Simulation summary

Calculations on the band of the bend of OH bonded to Hf and Si (one mode per cell) at the reacting site after the step O-HfCl3* + H2Se → O-HfCl2(SeH)* + HCl (earlier: HfCl4 binds at O-H and loses Cl as HCl) on α-cristobalite SiO2(101) with 4.9 single silanols per nm² (1.6 nm² cell) with HSE06-D3(BJ) (remark: such values missed their lab check in r2SCAN+rVV10; the product may have lower forms) yield a harmonic vibrational frequency of 1107 cm-1.
Calculations on a Si atom (bonded to 4 C) of gaseous tetramethylsilane (SiMe4) (gas phase, single molecule) with CCSD(T) with a fixed core hole on r²SCAN+rVV10 geometries yield a Si 2p3/2 CLS relative to Si coordinated to 4 H in an isolated SiH4 molecule of -1.37 eV.
With r2SCAN, we obtain for an O atom (bonded to 1 Ga and 3 Zn; 3.76 Å from the defect) at interstitial H (charge -1; as a hydroxyl; nearest metals Zn at 2.4 Å, Ga at 2.4 Å, In at 2.6 Å, In at 2.8 Å and Zn at 3.0 Å) in amorphous In-Ga-Zn-O (In:Ga:Zn = 2:1:3) (remark: such values missed their lab check; a learned potential made the glass; metals trap two of the electrons, and in HSE06 such forms are almost never as stable as charge +1) a ¹⁷O QCC (C_Q) of 4.35 MHz and an EFG tensor asymmetry of 0.81.
With r2SCAN, we obtain for O interstitial near the amorphous SiO2/amorphous InGaZnO4 interface (3.7 Å deep in the amorphous InGaZnO4 measured from interface #1, number of bonds: 1 to O for charge +2 e, 2 to Ga and 1 to In for charge -2 e) (remark: one site in one model; shallow levels aren't counted; includes a wider rearrangement of the stack; the defect moves or rebonds away from this site; its depth differs with its charge) a stable defect charge at E_F − E_V = 0, with E_V that of a-InGaZnO4 of 1 e and a stable charge q with the Fermi energy at the amorphous InGaZnO4 conduction-band edge of -2 e.
Calculations on an O atom (bonded to 3 Ga; 3.66 Å from the defect) at an O vacancy (charge +2; the missing O was bonded to 1 In and 2 Ga; nearest metals Ga at 2.1 Å, In at 2.3 Å, Ga at 3.1 Å, Ga at 3.5 Å and In at 3.6 Å) in indium gallium oxide (amorphous, 1 In per 5 Ga) with LAK on r²SCAN geometries (remark: such values missed their lab check; a learned potential made the glass) yield a ¹⁷O QCC (C_Q) of -4.87 MHz.
Calculations on substitutional boron on the magnesium site next to substitutional scandium on the magnesium site in MgO (charge 0, C1 symmetry, local vibrational mode: the 2nd highest of 2, an asymmetric O-B-O stretch) with PBEsol at r²SCAN's lattice (remark: its lab check passed, but had no case like this) yield a harmonic frequency of 772 cm-1.
With LAK on r²SCAN geometries, we obtain for an O atom (bonded to 2 In and 1 Ga; 3.23 Å from the defect) at an O vacancy (charge 0; the missing O was bonded to 2 In and 1 Ga; nearest metals In at 1.8 Å, Ga at 1.8 Å, In at 2.5 Å, Ga at 3.6 Å and Ga at 3.6 Å) in indium gallium oxide (amorphous, 1 In per 2 Ga) (remark: such values missed their lab check; a learned potential made the glass) a ¹⁷O QCC (C_Q) of 5.36 MHz.
Calculations on Mn_Mo substitutional defect at the coincidence-site interface of tetragonal-phase MoSi2(110) and Ti-terminated TiN(111) (1 solute per 0.71 nm², 4:9 surface unit cell match, twist angle 0.1°, TiN strain 0.9% and 0.6%) with r2SCAN (remark: this method missed its lab check; an idealized interface, with no sites tried inside the TiN; the conductor would break within itself first) yield an effect of solute on work of separation, per solute atom, Rice-Wang (positive = cohesion-enhancing, negative = embrittling), TiN-side fracture surface carrying the solute of 1.51 eV and a change in ideal work of separation per unit area on solute segregation, solute remaining on the TiN surface of 0.34 J m-2.
With r2SCAN, we obtain for substitutional phosphorus on the silicon site next to a hafnium monovacancy in HfSiO4 in I41/amd, No. 141 (in the q = -1 charge state) a Q_O (Bader, single atom at r = 0.6 Å from the defect centre) of -1.45 e, a Q_O (Bader, single atom at r = 2.6 Å from the defect centre) of -1.46 e, an average Bader charge of 2 O atoms 2.7 Å from the defect center of -1.48 e, a Q_Hf (Bader, single atom at r = 2.7 Å from the defect centre) of 2.73 e, a Q_O (Bader, single atom at r = 2.8 Å from the defect centre) of -0.85 e and a net Bader charge of one oxygen atom located 2.9 Å from the center of the defect, for the lower-valued of 2 kinds of site there of -1.49 e.
With rev-vdW-DF2, we obtain for H2O2 adsorbed on a (111) iridium surface already carrying 1.9 ethylcyclopentadienyl ligands per square nanometer (in-plane cell area 1.61 nm²) a length of the longest O-H bond within the adsorbed species of 1.01 Å and an O–O bond distance in the adsorbate of 1.48 Å.
With TASK on r²SCAN geometries, we obtain for heavily zinc-doped AlSb (F-43m, 1.1×10²¹ dopant atoms/cm³ on 6.25% of the aluminum sites) (neutral dopants in a periodic supercell, lattice constants fixed at the undoped r2SCAN+rVV10 values, without SOC) (remark: the same calculation in HSE06 missed its lab check) a theoretical Δ(E_C − E_V) of the pristine host with the same density p of jellium-compensated holes of 0.039 eV, an optical effective mass of the undoped host with the same number of holes in a jellium background of 0.437 m0 and an unscreened plasma frequency ħω_p (undoped host, same hole density, compensating jellium) of 1.84 eV.
Calculations on an ordered monolayer of the amine C4H11N (R-NH2 → RNH2*, R = butyl) on pristine (10-10) face of AlN (2.59 molecules/nm², 2 per cell) with r²SCAN+rVV10 on rev-vdW-DF2 geometries (remark: not checked against measurements; protons moved, so the layer isn't quite the equation's product) yield a reaction energy per molecule relative to the uncoated surface and gas-phase molecules (negative = favorable) of -3.07 eV.
With r²SCAN on r²SCAN+rVV10 geometries, we obtain for a surface O atom (bonded to 2 H and Al; accepting an H bond from O, donating an H bond to O; 0.1 Å above the adsorbate-free surface's top heavy atom) beside reacted HCl (split into Cl (on Al) and H (on O)) on α-Al2O3(1-102) after hydroxylation, with 4.1 OH/nm² in terminal and 4.1 OH/nm² in bridging positions (surface concentration Γ = 0.82 nm⁻²) (remark: other products may be lower) a ground-state partial charge on O from Bader analysis of -1.45 e and a final-state Bader charge of O, including the core-hole charge of -0.87 e.
Calculations on the formation of CH3* and H* from adsorbed CH4 on (010)-oriented ScSi with Sc/Si surface termination (Miller indices for c < a < b) with harmonic transition-state theory on RPBE//rev-vdW-DF2 yield a decadic logarithm of the forward rate coefficient in s⁻¹ at 200 °C of 0.1, a decadic logarithm of the forward rate coefficient in s⁻¹ at 300 °C of 2.2, a decadic logarithm of the forward rate coefficient in s⁻¹ at 400 °C of 3.7, a 300 °C reverse rate constant per site at unit coverages, log10(k/s⁻¹) of 3.3 and a log10 of the reactive sticking coefficient at 300 °C of -11.9.
Calculations on an In atom (bonded to 5 O at 2.04 to 2.48 Å; 4.1 Å from the defect's centre; 1.1 Å into the amorphous In3GaZn2O8 from the interface) at an O vacancy with added H (charge +3; 1.2 Å into the amorphous In3GaZn2O8 from the interface) in a stack of a-Al2O3/a-In3GaZn2O8 stack with PBEsol ΔSCF on HSE06 geometries (remark: atoms' shifts narrowly missed their lab check; one small model of the interface; includes a wider rearrangement of the stack; atoms move off their sites; the passivant doesn't stay bonded at the defect; a final state kept from drawing electrons into an empty level) yield an In 3d XPS peak shift toward higher binding energy from the average position inside the amorphous In3GaZn2O8 before the defect is introduced of 1.09 eV, an initial-state contribution to the In 3d core-level shift relative to the mean line position inside defect-free amorphous In3GaZn2O8 of 1.10 eV and a final-state contribution to the In 3d core-level shift relative to the mean line inside defect-free amorphous In3GaZn2O8 of -0.01 eV.
With rev-vdW-DF2, we obtain for NH2 adsorbed on Ru/Si-terminated CsCl-type RuSi(110) precovered with 6.2 N per nm² (0.97 nm² cell) (remark: the surface itself rearranges; an adsorbed state may be short-lived) a shortest interfacial N–Si bond, adsorbate N to surface Si of 1.77 Å, a shortest interfacial N–Ru bond, adsorbate N to surface Ru of 2.33 Å and a N–H bond length in the adsorbate of 1.02 Å.
With r²SCAN+rVV10//rev-vdW-DF2, we obtain for *CH3C(O)2CHC(O)O → *CH3C(O)2CC(O)O + *H over Rh(100) (remark: the same calculation in rev-vdW-DF2 missed its lab check) a forward barrier E_a,fwd, referenced to the adsorbed reactant of 0.95 eV.
Calculations on V_O with 2 added F near the a-HfO2/a-InGaZnO4 interface (5.7 Å into the a-HfO2 from interface 1) with HISS (remark: one site in one model; includes a wider rearrangement of the stack; involves a charge at which the stack's own anions bond to each other; the same calculation in HSE06 missed its lab check) yield an ε(+2/0) − E_VBM, a-InGaZnO4 of 1.77 eV.
Calculations on gaseous Sc(OMe)2 (name: dimethoxoscandium) with binary-encounter-Bethe (BEB) theory on G0W0 levels//ωB97X-D3(BJ) (remark: not checked against measurements) yield a Maxwellian EII rate coefficient at kT_e = 2 eV of 1.5e-15 m³/s, a Maxwellian EII rate coefficient at kT_e = 3 eV of 6.5e-15 m³/s, a Maxwellian EII rate coefficient at kT_e = 5 eV of 2.8e-14 m³/s and a Maxwellian EII rate coefficient at kT_e = 10 eV of 1.1e-13 m³/s.
With r²SCAN+rVV10, we obtain for an O atom (in C3H7O; bonded to C, and to Ti of the surface) of the adsorbed product of the step Ti(OiPr)4 → Ti(OiPr)3* + OiPr* on bare, unpassivated (100) TiN (surface concentration Γ = 0.86 nm⁻²) (remark: not fully relaxed in its magnetic state; the product may have lower forms) an O–C bond length of 1.39 Å, a bond length between adsorbate O and surface Ti of 1.90 Å and a vertical distance above the highest heavy atom of the adsorbate-free surface of 2.0 Å.
With r2SCAN, we obtain for the recoil ejection of O from the surface of fluorinated monoclinic HfO2(001) with 7.6 bridging F per nm² (kick 50° from the outward normal at a random open azimuth to the O atom with 2 O-Hf bonds to the surface, 0.21 Å below the highest atom, 1.06 nm² cell at 0 K) (remark: not checked against measurements) an energy cost of removing a neutral oxygen atom with all atomic positions fixed of 9.79 eV.
Calculations on anatase TiO2 co-doped with 1 Pb substituting for Ti and 2 interstitial H per 16 formula units (most favorable arrangement found, C2 symmetry, no external stress, a ≤ b in the ideal anatase frame) with PBEsol on r²SCAN+rVV10 geometries (remark: this method missed its lab check) yield an electronic dielectric constant along a of 6.50, a relative permittivity at optical frequencies for E ∥ b of 6.50 and an ε_∞ along c of 6.09.
Calculations on substitutional copper on the zinc site next to a lithium interstitial defect in ZnO (charge +1, spin 1/2, about C1 symmetry, nucleus: O with 4 Zn at 1.96 to 1.98 Å, 4.79 Å from the atom with the most spin) with HSE06 yield a ¹⁷O principal hyperfine coupling constant (smallest in magnitude) of -0.57 MHz, a principal component of A(¹⁷O) with the second-largest magnitude of -0.61 MHz, a largest-magnitude principal value of the ¹⁷O hyperfine tensor of -2.27 MHz and an A_iso^core(¹⁷O) of 0.40 MHz.
Calculations on vacancy-assisted lithium migration in Nb2N in P-31m, No. 162 (replacing niobium, with a niobium-site vacancy as its partner) with PBEsol on r²SCAN geometries (remark: the same calculation in r2SCAN missed its lab check) yield an extrinsic diffusion activation energy (fixed vacancy concentration) of 2.82 eV.